Calculated properties

According to DFT (r2SCAN), Sr8RhAgAu2 (P2/m) has an elastic constant (C46) of 0.0 GPa.
At the r2SCAN+U level, orthorhombic barium manganese fluoride (BaMnF4) (Cmc21) shows an elastic constant (C11) of 143 GPa, an elastic constant (C12) of 39.5 GPa, an elastic constant (C13) of 59.2 GPa, an elastic constant (C22) of 67.1 GPa, an elastic constant (C23) of 39.7 GPa and an elastic constant (C33) of 68.6 GPa.
At the DFT (r2SCAN) level, orthorhombic rhenium dioxide shows an elastic constant (C11) of 387 GPa, an elastic constant (C12) of 271 GPa, an elastic constant (C13) of 186 GPa, an elastic constant (C22) of 473 GPa, an elastic constant (C23) of 170 GPa and an elastic constant (C33) of 529 GPa.
According to r2SCAN+rVV10, monoclinic Y6CN2 (C2/m) has an elastic constant (C44) of 50.4 GPa, an elastic constant (C55) of 48.4 GPa, an elastic constant (C66) of 31.8 GPa, an elastic constant (C15) of -22.3 GPa, an elastic constant (C25) of 13.6 GPa and an elastic constant (C35) of 32.7 GPa.